Computed values

Within PBE+D3(BJ), ordered WSe1.25Te0.75 (Cm) (+2.4% biaxial strain in the (100) plane) is found to have an electron effective mass m* of 0.63 m_e.
ordered Zr0.5Ti0.5O2 (Pmmm) was studied in GLLB-SC (remark: doubtful), where its electron effective mass m* equals 1.40 m_e.
Within LDA, Zr2PbBaO6 (Pmm2) is found to have an electron effective mass m* of 0.66 m_e.
Within PBE+D3(BJ), ordered WS0.25Se1.75 (P3m1) (-3% uniaxial strain along [11-20], other dimensions held) (remark: doubtful) is found to have an electron effective mass m* of 0.45 m_e.
Within LDA, ZnMgSi2N4 (Pc) (at 10 GPa) is found to have an electron effective mass m* of 0.38 m_e.
AgPO3 (Fd-3m) was studied in PBE (remark: doubtful: the gap is so narrow that the bands may be inverted), where its electron effective mass m* equals 0.29 m_e.
Within PBE+D3(BJ), ordered In0.25Ga0.75N (P3m1) (-2% uniaxial strain along [0001]) is found to have an electron effective mass m* of 0.13 m_e.
MoIn6O12 (R-3) was studied in PBEsol+U, where its electron effective mass m* equals 0.26 m_e.
Within PBE, CdPb3SSe3 (R3m) (-2% biaxial strain in the (0001) plane) is found to have an electron effective mass m* of 0.21 m_e.
Ta3VO10 (Pm) was studied in PBEsol (remark: doubtful), where its electron effective mass m* equals 2.37 m_e.
Pb7SSe3Te3 (Cm) was studied in PBEsol (remark: doubtful: the gap is so narrow that the bands may be inverted), where its electron effective mass m* equals 0.13 m_e.
Within GLLB-SC, Ti2SrBaO6 (P4/mmm) (-1% biaxial strain in the (110) plane) is found to have an electron effective mass m* of 0.75 m_e.
Sn2PbBaO6 (I4mm) was studied in PBEsol, where its electron effective mass m* equals 0.22 m_e.
Within PBE+D3(BJ), ordered Mo0.25W0.75S2 (Imm2) (remark: doubtful) is found to have an electron effective mass m* of 0.54 m_e.
Within LDA, Ge3SiO8 (P2/m) is found to have an electron effective mass m* of 0.30 m_e.
Within WC, Na7AgO4 (R-3m) is found to have an electron effective mass m* of 0.44 m_e.
InAlZnO4 (R3m) was studied in r²SCAN+rVV10, where its electron effective mass m* equals 0.28 m_e.
HfAl2SrO6 (R32) was studied in PBEsol, where its electron effective mass m* equals 0.65 m_e.
Within PBE, ZrSi3O8 (P2/m) (remark: doubtful) is found to have an electron effective mass m* of 0.83 m_e.
Within PBE, ZnCr2S4 (Fd-3m) (on the lattice of CdCr2S4) is found to have an electron effective mass m* of 0.26 m_e.
Within r2SCAN, YH2Cl (P6/mmm) is found to have an electron effective mass m* of 0.65 m_e.
Within PBE, YTaO4 (P21) is found to have an electron effective mass m* of 1.48 m_e.
ZnHfO3 (R3c) (+2% biaxial strain in the (11-20) plane) was studied in PBE, where its electron effective mass m* equals 0.38 m_e.
TaKO3 (R-3) was studied in PBE (remark: doubtful), where its electron effective mass m* equals 2.88 m_e. In the lab, TaKO3 (phase not stated) shows an electron mass of 0.8 m_e (n-type, slightly oxygen-deficient, from transport, transport measurements).
Within r2SCAN, HfSc2BaO6 (P4/mmm) is found to have an electron effective mass m* of 0.65 m_e.
trigonal FePO4 was studied in PBEsol (remark: not the ground state; doubtful), where its electron effective mass m* equals 9.19 m_e.
Within AM05, Sn3ZrS8 (R-3m) is found to have an electron effective mass m* of 0.48 m_e.
WMoPb2O8 (I-4) (-3% uniaxial strain along [110]) was studied in PBE (remark: doubtful), where its electron effective mass m* equals 1.31 m_e.
Within r2SCAN, V3Al3N8 (Pm) (remark: doubtful) is found to have an electron effective mass m* of 3.62 m_e.
Within PBE+D3(BJ), NaCl-type RbBr (-3% uniaxial strain along [001], other dimensions held) is found to have an electron effective mass m* of 0.37 m_e.
Rh2CaO4 (Fd-3m) (+4.5% shear strain between [001] and [110]) was studied in PBE (remark: doubtful), where its electron effective mass m* equals 1.33 m_e.
ordered Hf0.75Ti0.25O2 (I-42m) was studied in PBE, where its electron effective mass m* equals 3.00 m_e.